With DFT-r2SCAN, we obtain for Ti₄CoSb₂ (No. 140) a formation energy per atom of -0.50 eV atom⁻¹.

With DFT-r2SCAN, we obtain for Fe₅Ga₂Si (No. 166) (spin-unpolarized) a formation energy per atom of 0.28 eV atom⁻¹.

Calculations on Ba₂GeSe (No. 63) with r²SCAN+rVV10 yield a formation energy per atom of -1.53 eV atom⁻¹.

Calculations on Fe₆Al₂B (No. 225) with DFT-r2SCAN yield a formation energy per atom of -0.08 eV atom⁻¹.

Calculations on ordered Sr₀.₅Ca₀.₅Al₂O₄ (No. 44) with DFT-r2SCAN yield a formation energy per atom of -3.32 eV atom⁻¹.

With DFT-r2SCAN, we obtain for GaO (Imm2) a formation energy per atom of -1.73 eV atom⁻¹.

With DFT-r2SCAN, we obtain for BaV₃O₈ (No. 8) a formation energy per atom of -2.65 eV atom⁻¹.

With DFT-r2SCAN, we obtain for C54 TiGe₂ (No. 70) a formation energy per atom of -0.39 eV atom⁻¹.